DFT results

Q: What does hybrid DFT (HSE06) give for ZrBa6Se2S6 in Fm-3m (remark: doubtful: it includes the strain energy of another functional's geometry)?
A: The energy of mixing from Ba6ZrS8 and Ba6ZrSe8 in the Fm-3m structure is 15.30 meV/atom.